DFT results

## Mg3HgZnTe5 [R3m]
TASK results
calculated band gap: 1.54 eV